{"compound": "La2ScIr4Sb3", "space_group": "#21", "system": "Pd_Ir (site 1 of 3), 1/12 substitution", "method": "hybrid DFT (HSE06)", "mean density of states in a window of roughly ±0.4 eV centred on E_F [states/eV per atom]": 0.415}
{"compound": "CaSn2", "space_group": "#166", "method": "HSE03", "mean density of states in a window of roughly ±0.4 eV centred on E_F [states/eV per atom]": 0.171}
{"compound": "YZnSn", "space_group": "#194", "system": "La_Y (next to 6 Zn), 1/12 substitution", "method": "DFT (r2SCAN)", "mean density of states in a window of roughly ±0.4 eV centred on E_F [states/eV per atom]": 0.176}
{"compound": "Mo3Se3I", "space_group": "#148", "method": "DFT (LDA)", "mean density of states in a window of roughly ±0.4 eV centred on E_F [states/eV per atom]": 0.504}